Simulation summary

According to DFT (PBEsol), AuCs₂SbCl₆ [No. 123] (at 2 GPa) has a volumetric change of -6.440 %.

At the DFT (PBEsol) level, GaAu₂Gd₂P [No. 187] (at 8 GPa) shows a volumetric change of -7.405 %.

According to DFT (PBE), TaZrCSi [No. 160] (at 8 GPa) has a volumetric change of -4.142 %.

According to DFT (PBEsol), BiMg₃PAs₂ [No. 187] (at 1.5 GPa) has a volumetric change of -3.136 %.

According to DFT (PBEsol), Al₂CuIr [No. 123] (at 2 GPa) has a volumetric change of -1.081 %.

At the DFT (PBEsol) level, ZnMg₃O₄ [No. 123] (at 10 GPa) shows a volumetric change of -5.183 %.

According to DFT (PBEsol), C11b molybdenum disilicide (at 8 GPa) has a volumetric change of -3.328 %.

At the DFT (PBEsol) level, PtMn₃N [No. 166] (at 4 GPa) shows a volumetric change of -3.620 %.

At the DFT (PBEsol) level, Pb2SnTiO6 [P4/mmm] (at 6 GPa) shows a volumetric change of -3.134 %.

According to DFT (PBE), In₂SbAs [No. 115] (at 4 GPa) has a volumetric change of -7.614 %.

According to DFT (PBE), PbGaTi₆ [No. 187] (at 8 GPa) has a volumetric change of -6.078 %.

According to DFT (PBEsol), Bi₂LiKO₆ [No. 155] (at 9 GPa) has a volumetric change of -7.328 %.